Computed values

With r2SCAN+rVV10, we obtain for orthorhombic Ga₃In₂As₃S₃ in Pmm2, No. 25 a rms displacement at 298 K (As, a) of 0.093 Å, a rms displacement at 298 K (As, b) of 0.097 Å, a rms displacement at 298 K (As, c) of 0.098 Å, a rms displacement at 298 K (S, a) of 0.163 Å, a rms displacement at 298 K (S, b) of 0.110 Å and a rms displacement at 298 K (S, c) of 0.115 Å.
Calculations on orthorhombic ordered Mg₀.₄Cd₀.₂Zn₀.₄Se in Imm2, No. 44 with r2SCAN+rVV10 yield a rms displacement at 298 K (Zn, a) of 0.124 Å, a rms displacement at 298 K (Zn, b) of 0.120 Å, a rms displacement at 298 K (Zn, c) of 0.128 Å, a rms displacement at 298 K (Se, a) of 0.112 Å, a rms displacement at 298 K (Se, b) of 0.110 Å and a rms displacement at 298 K (Se, c) of 0.114 Å.